According to DFT (r2SCAN), TaCo6Zn5 (Cmmm) has a largest on-site spin moment (sphere-integrated) of 1.31 μ_B and an energy of the lowest competing magnetic order relative to the lowest altermagnetic order of -36 meV per magnetic atom.

According to r²SCAN+U, HfFeBi2O6 (#14) has a largest on-site spin moment (sphere-integrated) of 3.47 μ_B and an energy of the lowest competing magnetic order relative to the lowest altermagnetic order of -1.4 meV per magnetic atom.